We ran r²SCAN on HSE06 geometries on the Sc-Li pair (Sc_Hf–Li_i) in m-HfO2 (charge +1, spin 1/2, about C1 symmetry, nucleus: O with 1 Li at 2.07 Å, 2 Hf at 2.08 to 2.16 Å and 1 Sc at 2.10 Å, 2.62 Å from the atom with the most spin) and found that its electric quadrupole interaction constant eQV_zz/h of O-17 is -2.37 MHz and its Voronoi atomic spin population ρ is 0.109 electrons. We ran r²SCAN on HSE06 geometries on a Ti-for-Zr substitution in monoclinic ZrO2 [P21/c, no. 14] (charge -1, spin 1/2, about C1 symmetry, nucleus: O with 2 Zr at 2.04 to 2.06 Å and 1 Ti at 2.06 Å, 2.06 Å from the atom with the most spin) and found that its electric quadrupole interaction constant eQV_zz/h of O-17 is -0.58 MHz and its Voronoi atomic spin population ρ is -0.004 electrons. When an Ir-for-Al substitution in corundum (Al2O3) (charge -1, spin 1/2, about C1 symmetry, nucleus: O with 4 Al at 1.80 to 2.02 Å, 4.3 Å from the atom with the most spin) is calculated with PBEsol on HSE06 geometries (remark: the sign means little, as η is near 1), the electric quadrupole interaction constant eQV_zz/h of O-17 is -2.05 MHz.